Calculated properties

1. La2IrRu2Ni (C2/m): vdW-DF-C09 (remark: doubtful: it includes the strain energy of another functional's geometry) mixing energy relative to La2Ru3Ni and La2Ir3Ni in the R-3m structure 1.442 meV per atom